Calculated properties

Li2FeF4 [I4/m] | r²SCAN+U | magnetic moment 0.0 μB per atom